Simulation summary

compound; space group; method; result
Pd3ScSi2; No. 12; r2SCAN; "Sc 3d orbital occupancy per atom 1.8; E_F-referenced center of mass of the occupied Sc 3d partial DOS -2.15 eV; Pd 4d orbital occupancy per atom 9.3; E_F-referenced center of mass of the occupied Pd 4d partial DOS -4.03 eV; Si 3p orbital occupancy per atom 2.9; E_F-referenced center of mass of the occupied Si 3p partial DOS -3.83 eV"
W3Sr5O14; No. 9; r2SCAN; "W 5d orbital occupancy per atom 3.0; VBM-referenced center of mass of the occupied W 5d partial DOS -4.26 eV; O 2p orbital occupancy per atom 5.0; VBM-referenced center of mass of the occupied O 2p partial DOS -2.21 eV"
Gd2CuSe4O12; No. 14; r2SCAN+U; "Gd 5d orbital occupancy per atom 1.1; VBM-referenced center of mass of the occupied Gd 5d partial DOS -3.38 eV; Gd 4f orbital occupancy per atom 7.1; VBM-referenced center of mass of the occupied Gd 4f partial DOS -3.00 eV; Cu 3d orbital occupancy per atom 9.2; VBM-referenced center of mass of the occupied Cu 3d partial DOS -3.45 eV"
C7H6AuCl3N2; No. 9; r2SCAN+rVV10; "Au 5d orbital occupancy per atom 9.0; VBM-referenced center of mass of the occupied Au 5d partial DOS -3.72 eV; C 2p orbital occupancy per atom 2.7; VBM-referenced center of mass of the occupied C 2p partial DOS -4.39 eV; N 2p orbital occupancy per atom 3.7; VBM-referenced center of mass of the occupied N 2p partial DOS -4.68 eV"
CaNTe; P21/c; r2SCAN+rVV10; "N 2p orbital occupancy per atom 3.1; VBM-referenced center of mass of the occupied N 2p partial DOS -7.83 eV; Te 5s orbital occupancy per atom 1.8; VBM-referenced center of mass of the occupied Te 5s partial DOS -9.77 eV; Te 5p orbital occupancy per atom 5.4; VBM-referenced center of mass of the occupied Te 5p partial DOS -1.28 eV"
Zn2MgCs2S4; No. 12; r2SCAN+rVV10; "Cs 5p orbital occupancy per atom 6.0; VBM-referenced center of mass of the occupied Cs 5p partial DOS -8.04 eV; Zn 3d orbital occupancy per atom 10; VBM-referenced center of mass of the occupied Zn 3d partial DOS -6.02 eV; S 3p orbital occupancy per atom 5.3; VBM-referenced center of mass of the occupied S 3p partial DOS -1.75 eV"
Cu2PdRhSc4; No. 166; r2SCAN; "Sc 3d orbital occupancy per atom 1.9; E_F-referenced center of mass of the occupied Sc 3d partial DOS -2.20 eV; Rh 4d orbital occupancy per atom 8.4; E_F-referenced center of mass of the occupied Rh 4d partial DOS -2.82 eV; Pd 4d orbital occupancy per atom 9.3; E_F-referenced center of mass of the occupied Pd 4d partial DOS -3.74 eV"
C14H18ClNO2; No. 2; r2SCAN+rVV10; "N 2p orbital occupancy per atom 3.4; VBM-referenced center of mass of the occupied N 2p partial DOS -3.60 eV; Cl 3p orbital occupancy per atom 5.1; VBM-referenced center of mass of the occupied Cl 3p partial DOS -3.51 eV"
Ti3Ca4O10; No. 139; r2SCAN; "Ti 3d orbital occupancy per atom 2.0; VBM-referenced center of mass of the occupied Ti 3d partial DOS -3.57 eV; O 2p orbital occupancy per atom 5.1; VBM-referenced center of mass of the occupied O 2p partial DOS -2.35 eV"
CsFeCl3·2H2O; No. 54; r2SCAN+U; "H 1s orbital occupancy per atom 0.4; VBM-referenced center of mass of the occupied H 1s partial DOS -8.34 eV; Cl 3p orbital occupancy per atom 5.7; VBM-referenced center of mass of the occupied Cl 3p partial DOS -2.47 eV"
RuNa2TeO6; No. 146; r2SCAN; "O 2p orbital occupancy per atom 5.0; VBM-referenced center of mass of the occupied O 2p partial DOS -4.18 eV"
K2Rb3CsI6; No. 12; r2SCAN+rVV10; "Cs 5p orbital occupancy per atom 6.0; VBM-referenced center of mass of the occupied Cs 5p partial DOS -6.78 eV; Rb 4p orbital occupancy per atom 6.0; VBM-referenced center of mass of the occupied Rb 4p partial DOS -9.41 eV; K 3p orbital occupancy per atom 6.0; VBM-referenced center of mass of the occupied K 3p partial DOS -12.30 eV"
In5Se5Br; No. 31; r2SCAN+rVV10; "In 5s orbital occupancy per atom 1.2; VBM-referenced center of mass of the occupied In 5s partial DOS -5.02 eV; In 5p orbital occupancy per atom 1.5; Se 4p orbital occupancy per atom 4.5; VBM-referenced center of mass of the occupied Se 4p partial DOS -2.84 eV; Br 4p orbital occupancy per atom 5.4"
Pd2BaAs2; No. 11; r2SCAN; "Ba 5p orbital occupancy per atom 6.0; E_F-referenced center of mass of the occupied Ba 5p partial DOS -13.19 eV; Pd 4d orbital occupancy per atom 9.3; E_F-referenced center of mass of the occupied Pd 4d partial DOS -3.19 eV; As 4s orbital occupancy per atom 1.7; E_F-referenced center of mass of the occupied As 4s partial DOS -11.01 eV"
C20H22Ag2F12O4S4; No. 2; r2SCAN+rVV10; "O 2p orbital occupancy per atom 4.7; VBM-referenced center of mass of the occupied O 2p partial DOS -3.78 eV; S 3p orbital occupancy per atom 4.0; VBM-referenced center of mass of the occupied S 3p partial DOS -3.09 eV; F 2p orbital occupancy per atom 5.1; VBM-referenced center of mass of the occupied F 2p partial DOS -6.53 eV"
FeW4Nb5; No. 123; r2SCAN; "Nb 4d orbital occupancy per atom 4.3; E_F-referenced center of mass of the occupied Nb 4d partial DOS -2.27 eV; W 5d orbital occupancy per atom 4.9; E_F-referenced center of mass of the occupied W 5d partial DOS -2.10 eV; Fe 3d orbital occupancy per atom 6.7; E_F-referenced center of mass of the occupied Fe 3d partial DOS -2.25 eV"
C13H14N2O2; No. 2; r2SCAN+rVV10; "N 2p orbital occupancy per atom 3.3; VBM-referenced center of mass of the occupied N 2p partial DOS -6.16 eV"
ZnIn2O4 (zinc indate); No. 62; r2SCAN; "Zn 3d orbital occupancy per atom 9.9; VBM-referenced center of mass of the occupied Zn 3d partial DOS -5.05 eV; In 5s orbital occupancy per atom 0.6; VBM-referenced center of mass of the occupied In 5s partial DOS -5.02 eV; In 5p orbital occupancy per atom 0.7; VBM-referenced center of mass of the occupied In 5p partial DOS -3.30 eV"
CoHfSc2; No. 63; r2SCAN; "Sc 3d orbital occupancy per atom 1.8; E_F-referenced center of mass of the occupied Sc 3d partial DOS -1.40 eV; Hf 5d orbital occupancy per atom 3.2; E_F-referenced center of mass of the occupied Hf 5d partial DOS -1.57 eV; Co 3d orbital occupancy per atom 7.9; E_F-referenced center of mass of the occupied Co 3d partial DOS -1.93 eV"
dhcp gadolinium metal; -; r2SCAN; "Gd 5d orbital occupancy per atom 2.1; E_F-referenced center of mass of the occupied Gd 5d partial DOS -1.20 eV; Gd 4f orbital occupancy per atom 7.0; E_F-referenced center of mass of the occupied Gd 4f partial DOS -5.79 eV"
ZrPdSr2O6; No. 14; r2SCAN; "Pd 4d orbital occupancy per atom 7.8; VBM-referenced center of mass of the occupied Pd 4d partial DOS -3.74 eV; Zr 4d orbital occupancy per atom 1.9; VBM-referenced center of mass of the occupied Zr 4d partial DOS -3.26 eV; O 2p orbital occupancy per atom 5.0; VBM-referenced center of mass of the occupied O 2p partial DOS -2.29 eV"
Au10LaCa; No. 47; r2SCAN; "La 5d orbital occupancy per atom 2.1; E_F-referenced center of mass of the occupied La 5d partial DOS -3.30 eV; La 4f orbital occupancy per atom 0.2; E_F-referenced center of mass of the occupied La 4f partial DOS -2.76 eV; Au 5d orbital occupancy per atom 9.7; E_F-referenced center of mass of the occupied Au 5d partial DOS -4.71 eV"
OsAg2RbBr8; No. 2; r2SCAN+rVV10; "Rb 4p orbital occupancy per atom 6.0; E_F-referenced center of mass of the occupied Rb 4p partial DOS -10.21 eV; Ag 4d orbital occupancy per atom 9.8; E_F-referenced center of mass of the occupied Ag 4d partial DOS -2.81 eV; Os 5d orbital occupancy per atom 6.2; E_F-referenced center of mass of the occupied Os 5d partial DOS -3.55 eV"
MnPdAs6; C2/m; r2SCAN; "Mn 3d orbital occupancy per atom 5.7; E_F-referenced center of mass of the occupied Mn 3d partial DOS -3.10 eV; Pd 4d orbital occupancy per atom 9.0; E_F-referenced center of mass of the occupied Pd 4d partial DOS -4.35 eV; As 4s orbital occupancy per atom 1.7; E_F-referenced center of mass of the occupied As 4s partial DOS -11.39 eV"